1. YZr3C2S2 (space group #156), (11-20) face, 3.4 Å film: GGA-PBEsol E_surf 1.78 J m-2
2. Pt5Ni3Ge7Si (space group #6), Al dopant on a Ge site (site 7 of 7), 1 in 21: BEEF-vdW mean density of states in a window of roughly ±0.4 eV centred on E_F 0.306 states/eV per atom
3. BaPbHfNbO6 (space group #216): HSE theoretical E_gap 0.00 eV
4. Y8GaTe4S3 (space group #166), Se dopant on a Te site (site 1 of 2), 1 in 8: HSE ΔE_sub -0.74 eV